DFT results

Co on C's site at the 30° Shockley partial in C (space group Fd$\bar{3}$m) (Burgers vector 1/6⟨112⟩, line along ⟨110⟩, glide plane (111), core structure: glide set, with its core atoms paired along the line, one defect per 10.1 Å of line) was studied in HSE06 on r²SCAN geometries (remark: not checked against measurements), where its ε(0/-1) − E$_{VBM}$ in the bulk equals 3.27 eV and its ε(-1/-2) − E$_{VBM}$ in the bulk equals 4.59 eV.
Interstitial Ge at the 90° Shockley partial in Ge (space group Fd$\bar{3}$m) (Burgers vector 1/6⟨112⟩, line along ⟨110⟩, glide plane (111), core structure: glide set, with the single-period reconstruction, one defect per 16.1 Å of line) was studied in r2SCAN (remark: not checked against measurements), where its ε(+2/0) − E$_{VBM}$ in the bulk equals 0.17 eV.
Within r2SCAN, Na on Zn's site at the perfect screw dislocation in ZnSe (space group F-43m) (Burgers vector 1/2⟨110⟩, line along ⟨110⟩, lowest core structure found, one defect per 16.0 Å of line) (remark: not checked against measurements) is found to have a core-site defect level (+1/-1) above bulk E$_v$ of 0.35 eV.
Within r2SCAN, Co on Si's site at the 30° Shockley partial in Si (space group Fd$\bar{3}$m) (Burgers vector 1/6⟨112⟩, line along ⟨110⟩, glide plane (111), core structure: glide set, with its core atoms paired along the line, one defect per 15.4 Å of line) (remark: not checked against measurements) is found to have a core-site defect level (0/-1) above bulk E$_v$ of 0.38 eV, an ε(+1/0) − E$_{VBM}$ in the bulk of 0.19 eV and an ε(0/-1) − E$_{VBM}$ in the bulk of 0.49 eV.
Te on Sb's site at the Sb core of the 90° Shockley partial in GaSb (space group F-43m) (Burgers vector 1/6⟨112⟩, line along ⟨110⟩, glide plane (111), core structure: glide set, with the double-period reconstruction, one defect per 17.3 Å of line) was studied in HSE06 on r²SCAN geometries (remark: not checked against measurements; includes the potential of a charged line, which depends on the cell; an electronic state is unsure), where its core-site defect level (-1/-3) above bulk E$_v$ equals 0.51 eV.
Within r2SCAN, Cl on C's site at the Si core of the basal 30° Shockley partial in SiC (space group P63mc) (4H polytype, Burgers vector 1/3⟨1-100⟩, line along ⟨11-20⟩, glide plane (0001), core structure: glide set, with its core atoms paired along the line, one defect per 12.3 Å of line) (remark: not checked against measurements) is found to have a core-site defect level (+3/+2) above bulk E$_v$ of 1.32 eV, a core-site defect level (+2/+1) above bulk E$_v$ of 1.41 eV, a core-site defect level (+1/0) above bulk E$_v$ of 2.08 eV, an ε(+3/+2) − E$_{VBM}$ in the bulk of 1.36 eV, an ε(+2/+1) − E$_{VBM}$ in the bulk of 1.81 eV and an ε(+1/0) − E$_{VBM}$ in the bulk of 2.05 eV.
Ti on Al's site at the threading mixed (a+c) dislocation in AlN (space group P6$_3$mc) (slip vector 1/3⟨11-23⟩, slip plane (1$\bar{1}$00), line sense [0001], minimum-energy core found, single defect in a cell 10.0 Å long along the line) was studied in r2SCAN (remark: not checked against measurements), where its core-site defect level (+1/0) above bulk E$_v$ equals 2.64 eV, its core-site defect level (0/-1) above bulk E$_v$ equals 3.09 eV, its core-site defect level (-1/-2) above bulk E$_v$ equals 3.41 eV, its ε(+1/0) − E$_{VBM}$ in the bulk equals 3.23 eV and its ε(0/-1) − E$_{VBM}$ in the bulk equals 4.37 eV.
Within HSE06 on r²SCAN geometries, As on Ga's site at the Ga core of the Lomer edge dislocation in GaP (space group F$\bar{4}$3m) (Burgers vector 1/2⟨110⟩, line along ⟨110⟩, glide plane (001), core structure: 5/7 ring, one defect per 15.4 Å of line) (remark: not checked against measurements; includes the potential of a charged line, which depends on the cell; the crystal between the cell's cores is strongly sheared) is found to have a core-site defect level (+2/0) above bulk E$_v$ of 1.37 eV.